DFT results

| crystal | theory | DOS near E_F (about ±0.4 eV) [states/eV per atom] | spin polarisation in the vicinity of the Fermi level [%] | largest atomic spin magnetic moment [μ_B] |
|---|---|---|---|---|
| schreibersite (NiFe2P) | DFT (PBEsol) | 0.806 | -21.93 | 2.158 |